gaseous RuHI(CO)3 was studied in ωB97X-D3(BJ), where its total dipole moment equals 2.82 D.